Formula, System, Functional, Remark, Result
pristine RuAl (110) facet, "surface Ru atom (bonded to 6 Al and 4 Ru, and to 3 C and Ru of the adsorbate; 0.4 Å above the adsorbate-free surface's top heavy atom) beside intact adsorbed Ru(EtCp)2, coverage = 1.00/nm2", RPBE ΔSCF on r²SCAN+rVV10 geometries, "its lab check passed, but had no case like this; partly dissociated, with a bond stretched by over 18%; its calibration, in a metal, may not carry over; at best metastable, as a reacted form is lower", binding energy Eb of the ruthenium 3d5/2 level with respect to the Fermi energy after calibration to one experimental line 279.46 eV
"H/Ru(0001) (1 ML, fcc hollow)", "surface Ru atom (bonded to 2 H and 9 Ru, and to N of the adsorbate; level with the adsorbate-free surface's top heavy atom; one of 3 alike) beside intact adsorbed NH, coverage = 0.99/nm2", r²SCAN ΔSCF on r²SCAN+rVV10 geometries, "at best metastable, as a reacted form is lower; a bond of the surface opens", binding energy Eb of the ruthenium 3d5/2 level with respect to the Fermi energy after calibration to one experimental line 280.00 eV; Ru 3d5/2 binding energy shift relative to the substrate peak 0.01 eV; initial-state contribution to the substrate-referenced ruthenium 3d5/2 binding-energy shift 0.02 eV; Ru 3d5/2 core-level shift from the substrate line (final-state part only) -0.01 eV
pristine RuO₂ (110) facet, -, RPBE ΔSCF on r²SCAN+rVV10 geometries, "its calibration, in a metal, may not carry over", "BE(Ru 3d5/2, bulk interior) rel. to EF, calibrated to one expt. line 280.77 eV"
bare Cu(111), "Ru atom (bonded to 4 O, and to Cu of the surface) of intact adsorbed RuO4, coverage 1.14 per nm²", r²SCAN ΔSCF on r²SCAN+rVV10 geometries, "its lab check passed, but had no case like this; its calibration, in a metal, may not carry over; less sure for a transition metal in a compound", binding energy Eb of the ruthenium 3d5/2 level with respect to the Fermi energy after calibration to one experimental line 281.62 eV